Simulation summary

Calculations on the gas-phase reaction Si(SiH3)F3 → Si(SiH3)F2 + F with PBE0-D3(BJ) yield a Si-F bond length to the leaving ligand in the reactant of 1.582 Å, a total Wiberg-Mayer bond order to the dissociating ligand of 0.68, a reciprocal of the compliance constant of the bond that breaks of 555 N/m, a q$_{Bader}$(leaving ligand) in the reactant of -0.85 e and an electronic dissociation energy to unrelaxed fragments of 648 kJ/mol.
With PBE0-D3(BJ), we obtain for the gas-phase reaction SiEtF3 → SiEtF2 + F a Si-F bond length to the leaving ligand in the reactant of 1.580 Å, a total Wiberg-Mayer bond order to the dissociating ligand of 0.68, a reciprocal of the compliance constant of the bond that breaks of 563 N/m, a q$_{Bader}$(leaving ligand) in the reactant of -0.85 e and an electronic dissociation energy to unrelaxed fragments of 669 kJ/mol.
With PBE0-D3(BJ), we obtain for the gas-phase reaction SiMe3F → SiMe3 + F a Si-F bond length to the leaving ligand in the reactant of 1.615 Å, a total Wiberg-Mayer bond order to the dissociating ligand of 0.65, a reciprocal of the compliance constant of the bond that breaks of 473 N/m, a q$_{Bader}$(leaving ligand) in the reactant of -0.87 e and an electronic dissociation energy to unrelaxed fragments of 649 kJ/mol.